Within DFT-PBEsol, tetragonal YFe4Al8 (space group No. 139) is found to have a net spin moment of 0.39 μB per atom. hexagonal ScMn6Sn6 (space group No. 191) (spins alternating (0001) planes) was studied in DFT-PBE, where its net spin moment equals 0.00 μB per atom. hexagonal WVS4 (space group No. 187) (-3% biaxial strain in the (0001) plane) was studied in DFT (LDA), where its net spin moment equals 0.00 μB per atom. Within DFT (LDA), cubic Sr2CrSnO6 (space group No. 225) is found to have a net spin moment of 0.20 μB per atom. Within DFT-r2SCAN, triclinic K6FeSi2O8 (space group No. 2) is found to have a net spin moment of 0.23 μB per atom. A 2D form of VSnSe4 was studied in WC (remark: doubtful), where its net spin moment equals 0.13 μB per atom. Within DFT-PBE, LiGaVS4 (space group Imma) is found to have a net spin moment of 0.14 μB per atom. cubic MoAg6 (space group No. 225) was studied in vdW-DF, where its net spin moment equals 0.58 μB per atom. Within DFT-r2SCAN, orthorhombic Sr4V2CO9 (space group No. 44) is found to have a net spin moment of 0.25 μB per atom. tetragonal Mn3Co3Pt2 (space group No. 99) (+2% biaxial strain in the (001) plane, other dimensions held) was studied in DFT-r2SCAN (remark: not the ground state), where its net spin moment equals 2.30 μB per atom. Within LAK, tetragonal VO (space group No. 139) is found to have a net spin moment of 0.00 μB per atom. rhombohedral LiMn4O8 (space group No. 166) was studied in DFT-PBE, where its net spin moment equals 0.85 μB per atom. filled skutterudite SrFe4Sb12 was studied in DFT-PBE, where its net spin moment equals 0.12 μB per atom. La2MnPtO6 (space group P21/c) was studied in PBE+U, where its net spin moment equals 0.00 μB per atom. CdCl2-type CoCl2 (space group R-3m) (-0.75% biaxial strain in the (0001) plane) was studied in rev-vdW-DF2, where its net spin moment equals 1.00 μB per atom. Cr4V2O13 (space group Fmmm) was studied in PBE+U, where its net spin moment equals 0.42 μB per atom. VHfSSe3 (space group P3m1) was studied in PBE+D3(BJ), where its net spin moment equals 0.17 μB per atom. cubic perovskite RbMnF3 (space group No. 221) (on the lattice of RbVF3) was studied in DFT-PBE, where its net spin moment equals 0.00 μB per atom. Within DFT-PBEsol, L10 NiPd is found to have a net spin moment of 0.51 μB per atom. Within DFT-PBE, cubic MnRh2Ge (space group No. 225) (on the lattice of MnCo2Ge) is found to have a net spin moment of 1.11 μB per atom. In the lab, unstrained MnRh2Ge (L2_1 Heusler, Fm-3m) shows a saturation moment per atom of 1.16 μB. Ba2Ca2MnF10 (space group C2/m) was studied in DFT-r2SCAN, where its net spin moment equals 0.00 μB per atom. Within DFT (LDA), tetragonal Fe3CoPtNi (space group No. 99) is found to have a net spin moment of 1.76 μB per atom. Within DFT-r2SCAN, γ-Ni is found to have a net spin moment of 0.75 μB per atom. Experiment gives it a saturation moment per atom of 0.6 μB (bulk). Within DFT-r2SCAN, rhombohedral K4MoPtF12 (space group No. 166) is found to have a net spin moment of 0.11 μB per atom. perovskite GdScO3 (+3% uniaxial strain along [100]) was studied in DFT-PBE, where its net spin moment equals 1.40 μB per atom. tetragonal SrFeCO2 (space group No. 123) (+1.5% uniaxial strain along [001]) was studied in DFT (LDA), where its net spin moment equals 0.34 μB per atom. Within DFT-r2SCAN, hexagonal K3Na3NiO4 (space group No. 186) is found to have a net spin moment of 0.18 μB per atom. monoclinic Zr4VCr2N7 (space group No. 12) was studied in DFT-r2SCAN, where its net spin moment equals 0.56 μB per atom. Within DFT (LDA), hexagonal Co4MgGe (space group No. 187) (at 15 GPa) is found to have a net spin moment of 0.49 μB per atom. Within LDA (VWN), tetragonal Sr2TiRuO6 (space group No. 123) (remark: doubtful) is found to have a net spin moment of 0.03 μB per atom. Within DFT-PBEsol, Sr2RhO2S2 (space group I4/mmm) is found to have a net spin moment of 0.15 μB per atom. L10 NiFe (+1% uniaxial strain along [100]) was studied in DFT-PBE, where its net spin moment equals 1.64 μB per atom. Experiment gives unstrained Fe0.5Ni0.5 (alloy, Fm-3m) a saturation moment per atom of 1.56 μB (single crystal, 300 K, disordered, volume magnetization).